Calculated properties

We ran PW91 on a sheet of InSe (+1.5% biaxial strain in its plane) and found that its valence band maximum below the vacuum level is 5.91 eV. We ran PET-OMat-S (machine-learned potential) on Mn3Ga (space group Pm-3n) (-0.5% uniaxial strain along [111]) and found that its strain energy Es is 0.229 meV per atom and its σ_uniaxial (tensile > 0) is -1.228 GPa. We ran WC on alpha-titanium (space group P63/mmc, No. 194) (+1% uniaxial strain along [1-100]) (remark: doubtful) and found that its average electron speed at the Fermi level is 2.500 10⁵ m/s. We ran DFT (PBEsol) on Li6CSe (space group P-6m2, No. 187) (remark: doubtful) and found that its lattice constant c is 7.383 Å. We ran SevenNet-l3i5 (machine-learned potential) on Sn2Co3Mn3 (space group P4mm, No. 99) (+1.5% uniaxial strain along [100]) (remark: not the ground state) and found that its strain energy Es is 0.760 meV per atom and its σ_uniaxial (tensile > 0) is 1.295 GPa. We ran DFT (PBEsol) on Ga3ScO6 (space group R3, No. 146) and found that its effective mass of electrons is 0.32 m_0. We ran DFT-LDA on TiW2HfSi4 (space group Pmm2) (+2.4% biaxial strain in the (001) plane) and found that its distance from Hf to its farthest first-shell neighbor is 3.040 Å and its ε⊥ (normal to the (001) plane) is -2.247 %. When LuTaO4 (space group P-4m2) is calculated with r2SCAN meta-GGA (remark: doubtful: it includes the strain energy of another functional's geometry), the formation energy per atom is -3.45 eV/atom.